Within r²SCAN on HSE06 geometries, the Y_Zr defect in zircon-type ZrSiO4 (charge 0, spin 1/2, about C1 symmetry, nucleus: Si with 4 O at 1.61 to 1.66 Å, 2.93 Å from the atom with the most spin) (remark: the defect's images may have set the spin's place) is found to have a Voronoi spin population of the atom of -0.004 electrons.